Li3AtBr2 (Cc) by r2SCAN+rVV10 → electron band mass 0.35 m_0
Rb2LiGdCl6 (Fm-3m) by r2SCAN+rVV10 → magnetic moment 0.70 μB/atom
Cs6AuBr2Cl3 (C2/m) by r2SCAN+rVV10 → energy above the convex hull 54 meV per atom, cohesion energy 3.14 eV per atom, density 3.97 g/cm3, formation energy per atom including spin-orbit coupling -1.845 eV per atom
La2AuZn3 (Pmm2) by r2SCAN → closest Zn–Zn contact distance 2.60 Å, Au–Zn nearest-neighbor distance 2.70 Å, La–Zn nearest-neighbor distance 3.21 Å, La–Au nearest-neighbor distance 3.23 Å